DFT results

Crystal  Symmetry  Theory  Result
O8 Os1 Ra1 Sr2  P2/m, No. 10  r2SCAN + spin-orbit coupling  magnitude of the valence-band spin splitting 0.00 meV; valence-band spin-splitting constant 0.00 eV Å; magnitude of the conduction-band spin splitting 0.00 meV; CB spin-splitting coefficient α 0.00 eV Å
Mg2PaNpO8  Cmmm  r2SCAN + spin-orbit coupling  magnitude of the valence-band spin splitting 0.00 meV; valence-band spin-splitting constant 0.00 eV Å; magnitude of the conduction-band spin splitting 0.00 meV; CB spin-splitting coefficient α 0.00 eV Å
CuRhSe2  P21/m  r2SCAN + spin-orbit coupling  magnitude of the valence-band spin splitting 0.00 meV; valence-band spin-splitting constant 0.00 eV Å; magnitude of the conduction-band spin splitting 0.00 meV; CB spin-splitting coefficient α 0.00 eV Å
C2H6AlCl3Te  Pbcm, No. 57  r2SCAN + spin-orbit coupling  magnitude of the valence-band spin splitting 0.00 meV; valence-band spin-splitting constant 0.00 eV Å; magnitude of the conduction-band spin splitting 0.00 meV; CB spin-splitting coefficient α 0.00 eV Å
BaGaSb  P3m1  r2SCAN + spin-orbit coupling  magnitude of the valence-band spin splitting 180 meV; magnitude of the conduction-band spin splitting 10 meV; CB spin-splitting coefficient α 0.46 eV Å
C10H18O2  C2  r2SCAN + spin-orbit coupling  magnitude of the valence-band spin splitting 0.00 meV; magnitude of the conduction-band spin splitting 0.00 meV
NbBrCl3  C2/m  r2SCAN + spin-orbit coupling  magnitude of the valence-band spin splitting 0.00 meV; valence-band spin-splitting constant 0.00 eV Å; magnitude of the conduction-band spin splitting 0.00 meV; CB spin-splitting coefficient α 0.00 eV Å
Ba2 Ce1 S4  Pbam, No. 55  r2SCAN + spin-orbit coupling  magnitude of the valence-band spin splitting 0.00 meV; valence-band spin-splitting constant 0.00 eV Å; magnitude of the conduction-band spin splitting 0.00 meV; CB spin-splitting coefficient α 0.00 eV Å
ThTa2O7  C2/m  r2SCAN + spin-orbit coupling  magnitude of the valence-band spin splitting 0.00 meV; valence-band spin-splitting constant 0.00 eV Å; magnitude of the conduction-band spin splitting 0.00 meV; CB spin-splitting coefficient α 0.00 eV Å
Ba1 Ce1 O6 Sr1 Zr1  P-1, No. 2  r2SCAN + spin-orbit coupling  magnitude of the valence-band spin splitting 0.00 meV; valence-band spin-splitting constant 0.00 eV Å; magnitude of the conduction-band spin splitting 0.00 meV; CB spin-splitting coefficient α 0.00 eV Å
At1 H1 Na2  P4/nmm, No. 129  r2SCAN + spin-orbit coupling  magnitude of the valence-band spin splitting 0.00 meV; valence-band spin-splitting constant 0.00 eV Å; magnitude of the conduction-band spin splitting 0.00 meV; CB spin-splitting coefficient α 0.00 eV Å
Ag1 Br6 K1  P-1, No. 2  r2SCAN + spin-orbit coupling  magnitude of the valence-band spin splitting 0.00 meV; valence-band spin-splitting constant 0.00 eV Å; magnitude of the conduction-band spin splitting 0.00 meV; CB spin-splitting coefficient α 0.00 eV Å
La4O3N2  C2/m  r2SCAN + spin-orbit coupling  magnitude of the valence-band spin splitting 0.00 meV; valence-band spin-splitting constant 0.00 eV Å; magnitude of the conduction-band spin splitting 0.00 meV; CB spin-splitting coefficient α 0.00 eV Å
F1 O4 Th1 V1  C2/m, No. 12  r2SCAN + spin-orbit coupling  magnitude of the valence-band spin splitting 0.00 meV; valence-band spin-splitting constant 0.00 eV Å; magnitude of the conduction-band spin splitting 0.00 meV; CB spin-splitting coefficient α 0.00 eV Å
Ba3 Ge4 O14 Sc2  C2, No. 5  r2SCAN + spin-orbit coupling  magnitude of the valence-band spin splitting 2 meV; magnitude of the conduction-band spin splitting 0.00 meV
Cl6 K2 Rb1 Sb1  R3, No. 146  r2SCAN + spin-orbit coupling  magnitude of the valence-band spin splitting 0.00 meV; conduction-band split-off energy 0.56 eV; magnitude of the conduction-band spin splitting 24 meV; CB spin-splitting coefficient α 0.16 eV Å
Cd1 O1 Ra1 Te1  P6_3mc, No. 186  r2SCAN + spin-orbit coupling  magnitude of the valence-band spin splitting 0.00 meV; magnitude of the conduction-band spin splitting 8 meV; CB spin-splitting coefficient α 0.45 eV Å
rutile hafnium(IV) oxide  P4_2/mnm, No. 136  r2SCAN + spin-orbit coupling  magnitude of the valence-band spin splitting 0.00 meV; valence-band spin-splitting constant 0.00 eV Å; magnitude of the conduction-band spin splitting 0.00 meV; CB spin-splitting coefficient α 0.00 eV Å
C7H3NO6U  P2_1/c, No. 14  r2SCAN + spin-orbit coupling  magnitude of the valence-band spin splitting 0.00 meV; valence-band spin-splitting constant 0.00 eV Å; magnitude of the conduction-band spin splitting 0.00 meV; CB spin-splitting coefficient α 0.00 eV Å
GaTaO4  C2/m  r2SCAN + spin-orbit coupling  magnitude of the valence-band spin splitting 0.00 meV; valence-band spin-splitting constant 0.00 eV Å; magnitude of the conduction-band spin splitting 0.00 meV; CB spin-splitting coefficient α 0.00 eV Å
As1 Be1 Ca1 F1  P4/nmm, No. 129  r2SCAN + spin-orbit coupling  magnitude of the valence-band spin splitting 0.00 meV; valence-band spin-splitting constant 0.00 eV Å; magnitude of the conduction-band spin splitting 0.00 meV; CB spin-splitting coefficient α 0.00 eV Å
C16H15N3O2  Cc, No. 9  r2SCAN + spin-orbit coupling  magnitude of the valence-band spin splitting 0.00 meV; magnitude of the conduction-band spin splitting 0.00 meV
Li4 S8 Ti3  R-3m, No. 166  r2SCAN + spin-orbit coupling  magnitude of the valence-band spin splitting 0.00 meV; valence-band spin-splitting constant 0.00 eV Å; magnitude of the conduction-band spin splitting 0.00 meV; CB spin-splitting coefficient α 0.00 eV Å
C12H12BF2N3O  P-1, No. 2  r2SCAN + spin-orbit coupling  magnitude of the valence-band spin splitting 0.00 meV; valence-band spin-splitting constant 0.00 eV Å; magnitude of the conduction-band spin splitting 0.00 meV; CB spin-splitting coefficient α 0.00 eV Å
Ag1 O6 Ta1 W1  R3, No. 146  r2SCAN + spin-orbit coupling  magnitude of the valence-band spin splitting 25 meV; conduction-band split-off energy 0.48 eV; magnitude of the conduction-band spin splitting 32 meV; CB spin-splitting coefficient α 0.34 eV Å
Cs1 F5 Hg1 Pd1  Imma, No. 74  r2SCAN + spin-orbit coupling  magnitude of the valence-band spin splitting 0.00 meV; valence-band spin-splitting constant 0.00 eV Å; magnitude of the conduction-band spin splitting 0.00 meV; CB spin-splitting coefficient α 0.00 eV Å
Mg2BeCl6  C2/c  r2SCAN + spin-orbit coupling  magnitude of the valence-band spin splitting 0.00 meV; valence-band spin-splitting constant 0.00 eV Å; magnitude of the conduction-band spin splitting 0.00 meV; CB spin-splitting coefficient α 0.00 eV Å
Ba1 Pt2 S4  P2_1/m, No. 11  r2SCAN + spin-orbit coupling  magnitude of the valence-band spin splitting 0.00 meV; valence-band spin-splitting constant 0.00 eV Å; magnitude of the conduction-band spin splitting 0.00 meV; CB spin-splitting coefficient α 0.00 eV Å
Fr1 O8 S2 Tl1  R-3, No. 148  r2SCAN + spin-orbit coupling  magnitude of the valence-band spin splitting 0.00 meV; valence-band spin-splitting constant 0.00 eV Å; magnitude of the conduction-band spin splitting 0.00 meV; CB spin-splitting coefficient α 0.00 eV Å
C10H4N2S6  P-1  r2SCAN + spin-orbit coupling  magnitude of the valence-band spin splitting 0.00 meV; valence-band spin-splitting constant 0.00 eV Å; magnitude of the conduction-band spin splitting 0.00 meV; CB spin-splitting coefficient α 0.00 eV Å
K3NaH4  Cmmm  r2SCAN + spin-orbit coupling  magnitude of the valence-band spin splitting 0.00 meV; valence-band spin-splitting constant 0.00 eV Å; magnitude of the conduction-band spin splitting 0.00 meV; CB spin-splitting coefficient α 0.00 eV Å
Ca1 Mg2 N4 W1  Pmn2_1, No. 31  r2SCAN + spin-orbit coupling  magnitude of the valence-band spin splitting 0.00 meV; magnitude of the conduction-band spin splitting 1 meV